- orthorhombic Ti₄CN(100) (Cmmm), 7.1 Å film: DFT (PBEsol) work function 3.12 eV
- orthorhombic Au-Cu-Sn compound AuCuSn₂(010) (Pnnm), 7.3 Å film: rev-vdW-DF2 DOS near EF (about ±0.2 eV) 0.509 states/eV per atom